First-principles data

r2SCAN run on La3MgPt8 (R3m) finished: interband imaginary permittivity ε″ at 0.5 eV = 72, interband imaginary permittivity ε″ at 0.75 eV = 49, interband imaginary permittivity ε″ at 1 eV = 40, interband imaginary permittivity ε″ at 1.25 eV = 33, interband imaginary permittivity ε″ at 1.5 eV = 28, interband imaginary permittivity ε″ at 2 eV = 20
r2SCAN run on InAu3Cu4 (Pmma) finished: interband imaginary permittivity ε″ at 3 eV = 7.5, interband imaginary permittivity ε″ at 5 eV = 5.2